{"compound": "NaK2RbBr4", "space_group": "Cmcm, no. 63", "method": "r²SCAN+rVV10", "E_form [eV/atom]": -1.88}
{"compound": "KV2AsO8", "space_group": "C2/m", "method": "hybrid DFT (HSE06)", "theoretical band gap [eV]": 4.06}
{"compound": "InCuMgY", "space_group": "F-43m, no. 216", "method": "DFT (r2SCAN)", "E_form [eV/atom]": -0.31}
{"compound": "BiLa2O5", "space_group": "C2, no. 5", "method": "DFT (r2SCAN)", "CBM effective mass [mₑ]": 1.10}
{"compound": "AlAgLa6", "space_group": "I4/mmm, no. 139", "method": "DFT (r2SCAN)", "remark": "metallic, and in good metals electrons carry most of the heat", "Pugh's ratio B/G": 2.01, "speed of sound (longitudinal) [km s⁻¹]": 3.14, "v_t [km s⁻¹]": 1.72, "mean sound velocity v_m [km s⁻¹]": 1.92, "Debye temperature T_D [K]": 180, "κ_L,min [W/m-K]": 0.37}
{"compound": "Sr2Ru2Ge2C", "space_group": "C2/m", "method": "DFT (r2SCAN)", "remark": "metallic, and in good metals electrons carry most of the heat", "Pugh's ratio B/G": 1.62, "speed of sound (longitudinal) [km s⁻¹]": 4.38, "v_t [km s⁻¹]": 2.55, "mean sound velocity v_m [km s⁻¹]": 2.83, "Debye temperature T_D [K]": 308, "κ_L,min [W/m-K]": 0.71}
{"compound": "Ce2NaKBr8", "space_group": "P2/m, no. 10", "method": "r²SCAN+U", "total magnetic moment per atom [Bohr magnetons per atom]": 0.00}
{"compound": "Ru6V5Ge", "space_group": "P2/m, no. 10", "method": "DFT (r2SCAN)", "theoretical band gap [eV]": 0.00}